Formula & Symmetry & Functional & Result \\
\hline
Sc2FeAlC & P4/mmm & DFT-r2SCAN & elastic constant C11 251 GPa; elastic constant C12 17.2 GPa; elastic constant C13 53.3 GPa; elastic constant C33 270 GPa; elastic constant C44 82.0 GPa; elastic constant C66 39.8 GPa \\
NaSrAlF6 & Pna21 & DFT-r2SCAN & calculated direct gap Eg^dir 8.19 eV \\